Ca4Co2NiPtN4 [Fmmm] by HSE06 => bulk modulus K 119 GPa